DFT results

Al-for-Co substitution at the Σ9 (221)[1-10] STGB of fluorite-structured CoSi2, with 2.36 solute atoms per square nanometre / DFT-r2SCAN / minimum Al-Si distance 2.39 Å / minimum Al-Co distance 2.42 Å / net Bader charge of the Al solute atom 2.00 e / segregation-induced normal expansion of the grain boundary, relative to the undecorated boundary 0.11 Å